Calculated properties

monoclinic Be2ZnHg5S8 (space group C2) by DFT (PBEsol) -> hole mass (harmonic mean over directions) 0.251 m_e
alpha-Y2Si2O7, under uniaxial strain of +1% in the [001] direction, other dimensions fixed by DFT (PBEsol) -> lowest optical phonon at the zone centre (negative if imaginary) 50.92 cm⁻¹, mean electronic relative permittivity 3.547, long-wavelength refractive index (mean over directions) 1.883 [experimental value: unstrained Y2Si2O7 (phase not stated): refractive index = 1.738 (at 589 nm, middle principal value)]